At the HSE06 hybrid DFT level, the indium–nitrogen complex (In(Hf)–N(O)) in monoclinic HfO₂ (charge +3, spin 1/2, on the O site with 3 Hf at a mean 2.08 Å, about C1 symmetry, nucleus: Hf with 7 O at 2.03 to 2.31 Å, 3.1 Å from the atom with the most spin) (remark: the isotropic part lacks core polarization) shows an isotropic component of the ¹⁷⁷Hf hyperfine tensor of 21.5 MHz and a ¹⁷⁷Hf anisotropic hyperfine parameter b (A∥ = a + 2b) of 1.95 MHz.